First-principles data

With LAK on r²SCAN geometries, we obtain for an O atom (bonded to 1 In, 1 Ga and 1 Zn at 1.81 to 2.13 Å) in a-InGaZnO (In:Ga:Zn = 1:2:1) (non-defective cell, melt-quench realization 6) (remark: such values missed their lab check; a learned potential made the glass) a nuclear quadrupole coupling constant C_Q of ¹⁷O of 3.53 MHz.

With r²SCAN molecular dynamics, we obtain for the recoil ejection of Cl from the surface of initially bare amorphous HfO$_{2}$, with O replaced by 2 Cl at 0.8 per nm² (single recoil event of 7.342 eV, Cl knocked outward at 0° to the surface normal, starting 0.44 Å below the highest atom, 2 Cl-Hf bonds to the substrate, 1.19 nm² supercell at 0 K) (remark: the fragment may still share charge with the slab where its flight was stopped; a learned potential made the glass) a ΔE$_{pot}$(t = 74.79 fs) of 4.77 eV and a ΔE$_{pot}$(t = 89.89 fs) of 5.02 eV.

With ωB97X-D3(BJ), we obtain for the complex of WHBr4 with GeH3Br formed when WBr5 and GeH4 exchange ligands in the gas phase (in the doublet electronic state) a ΔS with respect to the free reactants at 298 K and 1 bar of -141.4 J/(mol K), a Hirshfeld partial charge summed over the first reactant's atoms of -0.16 e and a fragment spin population of reactant 1 of 1.01.

Calculations on F at the O position complexed with F at the O position in bixbyite Sc$_{2}$O$_{3}$ (charge state 0) with r2SCAN yield a QTAIM charge of a single Sc atom 3.0 Å away from the defect centre of 2.08 e, a QTAIM charge of a single O atom 3.0 Å away from the defect centre of -1.38 e, a QTAIM charge of a single Sc atom 3.1 Å away from the defect centre of 1.90 e, a QTAIM charge of a single O atom 3.2 Å away from the defect centre of -1.39 e, a QTAIM charge of a single Sc atom 3.7 Å away from the defect centre of 2.08 e and a QTAIM charge of a single Sc atom 4.0 Å away from the defect centre of 1.46 e.

With PBEsol, we obtain for Ga substituting for Al at the Σ9 (221)[1$\bar{1}$0] symmetric tilt grain boundary in fcc Al (Ga boundary coverage Γ = 1/(0.48 nm²), extension normal to the boundary at 0 K with the in-plane lattice clamped, bicrystal with 80 sites, least width 5.6 Å and 14 Å between adjacent boundaries) (remark: not checked against measurements; the boundary with Ga gave way in part first, so it may depend much on the loading steps; the clean boundary gave way in part first, so it may depend much on the loading steps; too small to tell from the scatter between runs) a relative change in ideal tensile strength σ$_{max}$ from the clean-boundary value of 4.7 %.

Calculations on Se on O's site in β-Ga2O3 (C2/m) (threefold (two octahedral Ga neighbors) O site, charge +2, Se relaxed off the site, no free-carrier scattering, 1e20 defects/cm³, averaged over directions) with r²SCAN + T-matrix and Boltzmann transport (remark: this method missed its lab check on dopants that give free carriers; the defect's scattering is probably a little low) yield a lattice thermal conductivity at 300 K with defect scattering from force-constant changes only of 13.8 W m-1 K-1.

Calculations on an additional Sr atom in porous low-k organosilicate (SiCOH) containing two CH3 groups for every three Si (net charge +2, Fermi energy at midgap, cell average over ground-state sites) with HSE06 on r²SCAN geometries (remark: not checked against measurements; the glass is a bond-switching model) yield a formation energy with μ_Sr set to the energy of an isolated Sr atom of -3.10 eV.

Calculations on vanadium at the Si position complexed with a C self-interstitial in 4H-SiC (4H polytype, charge 0, spin 1/2, on the quasi-cubic site of Si, about Cs symmetry, nucleus: C with 1 C at 1.34 Å, 1 Si at 1.75 Å and 1 V at 1.87 Å, part of the defect, 1.87 Å from the atom with the most spin) with HSE06 yield a ¹³C Fermi contact term a of -6.13 MHz, a dipolar ¹³C hyperfine coupling constant T (A∥ = a$_{iso}$ + 2T) of 7.95 MHz, an integrated spin magnetization in the atom's Voronoi volume of 0.086 electrons and an integrated p spin density inside the atomic PAW sphere of 0.033 electrons.